compound  system  method  remark  length of the new H-Ge bond in the product [Å]  length of the new Si-Ge bond in the product [Å]
otherwise clean Ge(001)-2x1 strained in plane by −1.5%  reaction SiH3* → SiH2* + H* (decomposition of an adsorbed fragment; the group's H moves to a surface Ge atom that is two bonds from its site, and its Si atom bonds to a surface Ge atom that is two bonds from its site) at the two atoms of one dimer (Ge-SiH3 and Ge-H), cell cross-section 2.48 nm² parallel to the surface  r2SCAN+rVV10  a state with two lone dangling bonds may have a lower, spin-polarized form  1.54  2.45